With DFT-PBEsol, we obtain for amorphous W54B36N10 (melt-quenched) (remark: some light atoms bonded to each other; a learned potential made the glass) a smallest distance between two nitrogen atoms of 2.45 Å, a minimum N–B interatomic distance of 1.49 Å, a minimum N–W interatomic distance of 1.92 Å, a smallest distance between two boron atoms of 1.64 Å, a minimum B–W interatomic distance of 2.09 Å and a smallest distance between two tungsten atoms of 2.54 Å.